Simulation summary

According to DFT-r2SCAN, Dy6SeO12 (space group R-3) has a ΔE(VB1–VB2) of 0.00 eV.
According to r2SCAN+rVV10, palladium tetrafluoride (space group P2/c) has a ΔE(VB1–VB2) of 0.15 eV.
According to DFT-r2SCAN, AgGa(SeO4)2 (space group P-3) has a ΔE(VB1–VB2) of 0.00 eV.
According to r2SCAN+rVV10, BaSr2SnS4 (space group Imma) has a ΔE(VB1–VB2) of 0.14 eV.
At the DFT-r2SCAN level, LaGaOS2 (space group Pca2_1) shows a ΔE(VB1–VB2) of 0.00 eV.
According to DFT-r2SCAN, CaZnO2 (space group P3_121) has a ΔE(VB1–VB2) of 0.00 eV.
According to r2SCAN+rVV10, C34H18O2 (space group C2) has a ΔE(VB1–VB2) of 0.02 eV.
At the r2SCAN+rVV10 level, CsLiCeTe3 (space group P2_1/m) shows a ΔE(VB1–VB2) of 0.02 eV.
At the DFT-r2SCAN level, CdS2O7 (space group P21/c) shows a ΔE(VB1–VB2) of 0.00 eV.
At the DFT-r2SCAN level, SrCa2WO6 (space group R-3) shows a ΔE(VB1–VB2) of 0.02 eV.
At the r2SCAN+rVV10 level, C12H12Cl3NO2 (space group P-1) shows a ΔE(VB1–VB2) of 0.01 eV.
At the DFT-r2SCAN level, Li2CdZrSe4 (space group P2/m) shows a ΔE(VB1–VB2) of 0.23 eV.
According to DFT-r2SCAN, Tl2Ca2O5 (space group Cmc21) has a ΔE(VB1–VB2) of 0.00 eV.
According to r2SCAN+rVV10, CsSeS (space group P-1) has a ΔE(VB1–VB2) of 0.73 eV.
According to r2SCAN+rVV10, NaLiSnAs2 (space group C2/m) has a ΔE(VB1–VB2) of 0.19 eV.
According to DFT-r2SCAN, RbHPO3F (space group P2_1/c) has a ΔE(VB1–VB2) of 0.00 eV.
At the DFT-r2SCAN level, Ti7Sn3O20 (space group Cmmm) shows a ΔE(VB1–VB2) of 0.05 eV.
At the DFT-r2SCAN level, YBiF6 (space group Fm-3m) shows a ΔE(VB1–VB2) of 1.73 eV.
According to r2SCAN+rVV10, AcSI (space group R-3m) has a ΔE(VB1–VB2) of 0.40 eV.
According to DFT-r2SCAN, PbInF4 (space group P-1) has a ΔE(VB1–VB2) of 1.66 eV.
At the DFT-r2SCAN level, double perovskite Sr2DyNbO6 shows a ΔE(VB1–VB2) of 0.00 eV.
According to DFT-r2SCAN, RaMg2S3 (space group Immm) has a ΔE(VB1–VB2) of 0.44 eV.
According to r2SCAN+rVV10, Cs2CeSm2S6 (space group C2/m) has a ΔE(VB1–VB2) of 0.00 eV.
At the DFT-r2SCAN level, ZnPtF6 (space group R-3) shows a ΔE(VB1–VB2) of 0.15 eV.